DFT results

1. lithium osmate (LiOsO₃) (#167), (0001) plane strained biaxially by +3%, remaining dimensions unchanged: PET-OMAD-S (machine-learned potential) energy relative to the unstrained structure 20.67 meV atom⁻¹, ⟨σ∥⟩ (tension positive) 10.68 GPa
2. SiGe (Pmma), -2% biaxial strain in the (010) plane: PBE energy relative to the unstrained structure 9.807 meV atom⁻¹, ⟨σ∥⟩ (tension positive) -3.634 GPa
3. Ga5AlN6 (P3m1), +2.4% biaxial strain in the (0001) plane, other dimensions held: MACE-MPA-0 (machine-learned potential) energy relative to the unstrained structure 16.73 meV atom⁻¹, ⟨σ∥⟩ (tension positive) 9.296 GPa
4. DyLaNi2C4 (Amm2), +2.4% biaxial strain in the (001) plane: SevenNet-l3i5 (machine-learned potential) energy relative to the unstrained structure 9.259 meV atom⁻¹, ⟨σ∥⟩ (tension positive) 4.638 GPa
5. Al1 Bi1 O3 (#160), -2.4% (0001) biaxial strain: LDA energy relative to the unstrained structure 17.98 meV atom⁻¹, ⟨σ∥⟩ (tension positive) -11.85 GPa
6. In2GaPSb2 (Imm2), +3.6% shear strain between [100] and [001]: PET-OMat-S (machine-learned potential) energy relative to the unstrained structure 4.091 meV atom⁻¹, shear stress τ 1.186 GPa
7. gamma-gallium selenide (#160), -2% (0001) biaxial strain: PET-OMAD-S+D3(BJ) (machine-learned potential) energy relative to the unstrained structure 7.352 meV atom⁻¹, ⟨σ∥⟩ (tension positive) -2.670 GPa
8. F2 O1 Sn2 (#12), +1% (001) biaxial strain: LDA energy relative to the unstrained structure 0.471 meV atom⁻¹, ⟨σ∥⟩ (tension positive) 0.538 GPa
9. Ba1 Hf2 O6 Pb1 (#123), +0.75% (110) biaxial strain: PBEsol energy relative to the unstrained structure 1.461 meV atom⁻¹, ⟨σ∥⟩ (tension positive) 2.447 GPa
10. Al1 As1 In1 Sb1 (#25), uniaxial [001] strain of +3.6%: MACE-MPA-0+D3(BJ) (machine-learned potential) energy relative to the unstrained structure 4.405 meV atom⁻¹, uniaxial stress (tension positive) 1.424 GPa
11. ordered AlP₀.₅Sb₀.₅ (#156), uniaxial [11-20] strain of -0.5%: PBEsol energy relative to the unstrained structure 0.185 meV atom⁻¹, uniaxial stress (tension positive) -0.482 GPa
12. ordered MgSe₀.₇₅Te₀.₂₅ (#156), uniaxial [1-100] strain of +1.6%, laterally clamped: PBEsol energy relative to the unstrained structure 1.359 meV atom⁻¹, uniaxial stress (tension positive) 1.014 GPa
13. Al2 Ga2 P1 Sb3 (#156), +1.5% (0001) biaxial strain: PBE (remark: doubtful: it includes the strain energy of another functional's geometry) energy relative to the unstrained structure -2.973 meV atom⁻¹
14. manganese chromite (MnCr₂O₄) (#109), +3% (100) biaxial strain: PET-OMat-S (machine-learned potential) (remark: doubtful) energy relative to the unstrained structure 18.27 meV atom⁻¹, ⟨σ∥⟩ (tension positive) 8.313 GPa
15. CaMgF4 (P4/mmm), -1% biaxial strain in the (100) plane: PBE energy relative to the unstrained structure 1.454 meV atom⁻¹, ⟨σ∥⟩ (tension positive) -1.550 GPa
16. Ba1 Ca1 O6 Ti2 (#121), +1.2% (100) biaxial strain: PET-MAD-S 1.6 (machine-learned potential) energy relative to the unstrained structure 3.937 meV atom⁻¹, ⟨σ∥⟩ (tension positive) 4.266 GPa
17. ordered HgS₀.₅Te₀.₅ (#156), uniaxial [0001] strain of -1%: Stillinger-Weber (force field) energy relative to the unstrained structure 0.503 meV atom⁻¹, uniaxial stress (tension positive) -0.562 GPa
18. ordered Ge₀.₅Si₀.₅O₂ (#82), (001) plane strained biaxially by -3%, remaining dimensions unchanged: WC energy relative to the unstrained structure 4.817 meV atom⁻¹, ⟨σ∥⟩ (tension positive) -1.815 GPa
19. As1 Ga1 In2 Sb2 (#44), +3.6% (010) biaxial strain: PBEsol energy relative to the unstrained structure 21.94 meV atom⁻¹, ⟨σ∥⟩ (tension positive) 3.143 GPa
20. Ni3 Ta1 (#59), uniaxial [001] strain of +0.5%: EAM (force field) energy relative to the unstrained structure 0.177 meV atom⁻¹, uniaxial stress (tension positive) 0.943 GPa
21. antifluorite magnesium plumbide, -1.5% (001) biaxial strain: PET-OMat-S (machine-learned potential) energy relative to the unstrained structure 2.226 meV atom⁻¹, ⟨σ∥⟩ (tension positive) -0.883 GPa
22. LiPS3 (C2/m), +2% uniaxial strain along [010]: SevenNet-l3i5+D3(BJ) (machine-learned potential) energy relative to the unstrained structure 0.683 meV atom⁻¹, uniaxial stress (tension positive) 0.555 GPa
23. As1 In4 P1 Sb2 (#160), strained +3% in shear between [1-100] and [0001]: PBEsol energy relative to the unstrained structure 1.756 meV atom⁻¹, shear stress τ 0.624 GPa
24. Bi1 Sb1 Se1 Te2 (#1), strained +6.75% in shear between [100] and [001]: SevenNet-l3i5+D3(BJ) (machine-learned potential) energy relative to the unstrained structure 12.37 meV atom⁻¹, shear stress τ 1.869 GPa
25. nickel tungstate (NiWO₄) (#13), (100) plane strained biaxially by -3%, remaining dimensions unchanged: PBEsol (remark: doubtful) energy relative to the unstrained structure 28.51 meV atom⁻¹
26. K2 O9 W3 (#164), uniaxial [11-20] strain of -0.5%: MACE-MPA-0 (machine-learned potential) energy relative to the unstrained structure 0.202 meV atom⁻¹, uniaxial stress (tension positive) -0.963 GPa
27. BST50 (BaSrTi₂O₆) (#8), +1.5% (001) biaxial strain: rigid-ion Morse (force field) (remark: doubtful) energy relative to the unstrained structure 3.968 meV atom⁻¹, ⟨σ∥⟩ (tension positive) 3.276 GPa
28. Ga1 In1 S3 (#148), uniaxial [0001] strain of +1.5%, laterally clamped: PBE energy relative to the unstrained structure 1.758 meV atom⁻¹, uniaxial stress (tension positive) 1.796 GPa
29. S1 Se3 Si1 Sn1, sheet, biaxially strained in plane by -1.2%: PBEsol energy relative to the unstrained structure 3.850 meV atom⁻¹, average in-plane stress (tensile positive) -1.328 N/m
30. high tridymite (silica), (0001) plane strained biaxially by +2.4%, remaining dimensions unchanged: non-SCC DFTB (tight binding) energy relative to the unstrained structure 21.19 meV atom⁻¹, ⟨σ∥⟩ (tension positive) 8.326 GPa
31. Cs4Au6S5 (P31m), +1.5% uniaxial strain along [0001]: PBEsol energy relative to the unstrained structure 0.166 meV atom⁻¹, uniaxial stress (tension positive) 0.110 GPa
32. hcp Ru (P63/mmc), +0.75% biaxial strain in the (10-10) plane: EAM (force field) energy relative to the unstrained structure 2.033 meV atom⁻¹, ⟨σ∥⟩ (tension positive) 1.969 GPa